Computed values

Formula, Symmetry, System, Theory, Remark, Ti-Al bond length (most elongated bond of this type) under a shear strain of 0% [Å], Ti-Al bond length (most elongated bond of this type) under a shear strain of 1.4% [Å], Ti-Al bond length (most elongated bond of this type) under a shear strain of 3.5% [Å], Ti-Al bond length (most elongated bond of this type) under a shear strain of 7% [Å], Ti-Al bond length (most elongated bond of this type) under a shear strain of 10.5% [Å], Ti-Al bond length (most elongated bond of this type) under a shear strain of 14% [Å]
titanium aluminide, "P4/mmm, tetragonal", "L1₀ lattice, sheared in the [11̄0] direction on the (111) plane, remaining stresses relaxed", DFT-r2SCAN, "run without spin, though a magnetic state lies lower at the highest stress", 2.842, 2.856, 2.880, 2.922, 2.969, 3.021